LDA predicts that a (0 0 1) slab of aluminum (Fm-3m, No. 225) (film thickness 8.1 Å) has an average DOS within approximately ±0.2 eV of the Fermi level of 0.432 states/eV per atom.

PBEsol predicts that a (0 0 1) slab of AgCu2Sn (Cmcm, No. 63) (film thickness 6.6 Å) (remark: doubtful) has an average DOS within approximately ±0.2 eV of the Fermi level of 0.376 states/eV per atom.

optB88-vdW predicts that bcc indium has an average DOS within approximately ±0.2 eV of the Fermi level of 0.483 states/eV per atom and an average band velocity magnitude at E_F of 13.90 10⁵ m/s.

PW91 predicts that a (0 0 1) slab of Al2Cu (Immm, No. 71) (film thickness 12.4 Å) has an average DOS within approximately ±0.2 eV of the Fermi level of 0.313 states/eV per atom.